First-principles data

Crystal & Space group & System & Functional & Remark & Result \\
\hline
magnesium oxide & - & complex formed by a boron dopant on a magnesium site and a sodium dopant on a magnesium site, in its lowest form at each charge & HSE06 & the supercell may bias an open shell's anisotropy; not checked against measurements & lowest principal value of the defect elastic dipole, q = -1, Fermi energy at the valence-band maximum (expansion positive) 3.2 eV; intermediate principal value of the force dipole tensor (elastic dipole, positive for dilation of the crystal) in the -1 charge state, E$_{F}$ at the valence band top 5.2 eV; P$_{1}$ in the -1 charge state for E$_{F}$ = E$_{v}$ (elastic dipole principal values ordered P$_{1}$ ≥ P$_{2}$ ≥ P$_{3}$, positive for dilatation of the crystal) 13.9 eV \\
α-cristobalite SiO$_{2}$(101) terminated by 4.9 non-geminal single silanol groups per nm² & - & reaction O-SiH3* + H2O2 → O-SiH2(OH)* + H2O (oxidant's insertion; following O-H* + SiH3(NiPr2) → O-SiH3* + HNiPr2; the grafted Si is bonded to one O of the surface), 1.63 nm² cell & transition-state theory on rev-vdW-DF2//r2SCAN+rVV10 & not checked against measurements & log₁₀ of the first-order rate constant for reaction from the adsorbed state, in s⁻¹, at 100 °C 5.2; log₁₀ of the first-order rate constant for reaction from the adsorbed state, in s⁻¹, at 200 °C 6.5 \\
hafnium silicate & I4$_{1}$/amd & complex formed by a titanium dopant on a hafnium site and a vacancy on the silicon sublattice, charge -1, spin 1/2, about C2v symmetry, nucleus: Si with 4 O at 1.62 to 1.64 Å, 3.36 Å from the atom with the most spin, mean of 2 alike & PBEsol on HSE06 geometries & - & local spin population from Voronoi analysis 0.000 electrons \\
CaO:Zn (rock salt, 8 Zn_Ca in 16 f.u.) & - & one quasi-random cell, stress-free, space group P1, pseudocubic axes a ≤ b ≤ c, single domain at 0 K and fixed strain & PBEsol & not checked against measurements & differential permittivity along b averaged over fields from −1 to +1 MV/cm 21.9; polarisation response to a 1 MV/cm field along b, in the less polarisable sense 1.77 μC cm⁻²; energy-storage density W at E = 1 MV/cm (E ∥ b, stiffer polarity) 0.86 J/cm³; b-axis polarization induced by a 1 MV/cm field of the softer polarity 1.94 μC cm⁻²; energy-storage density W at E = 1 MV/cm (E ∥ b, softer polarity) 0.99 J/cm³ \\